Calculated properties

With r2SCAN, we obtain for neutral V(F) (2-fold site) in dipotassium tetrafluorozincate (K2ZnF4) (space group I4/mmm, no. 139) (35-atom cell, from the pure elements) a defect formation energy of 6.16 eV.